First-principles data

## LuO3 [Cmcm, No. 63], -1% biaxial strain in the (001) plane
r2SCAN results
volume: 11.1 Å³ per atom

## La2PtPb3 [Imm2, No. 44]
HSE06 results
theoretical band-gap energy: 0.00 eV

## Sn3SeS2 [C2/m, No. 12]
r²SCAN+SOC results
volume: 25.4 Å³ per atom

## SrAgCuGe2 [I-4m2, No. 119]
PET-OMAD-S (machine-learned potential) results
volume: 19.5 Å³ per atom